Simulation summary

compound	symmetry	case	experimental value	method	remark	computed band gap [eV]
CuPt-ordered InGaAs2	R3m	-	Ga0.5In0.5As (alloy, F-43m): band gap = 0.75 eV	LAK	-	0.50
Sc3BSn	Pm-3m, cubic	+2% uniaxial strain along [111]	-	DFT-LDA	-	0.00
rutile TiO2	P42/mnm, tetragonal	+2% uniaxial strain along [001]	unstrained TiO2 (rutile, P42/mnm): band gap = 3.03 eV	GW (G0W0 from PBE)	doubtful: the step to a band edge, which was taken from another method's bands, may not hold here	3.00
ordered Li4Ba0.5Sr0.5B2O6	Cmmm, orthorhombic	-	-	SCAN	-	4.49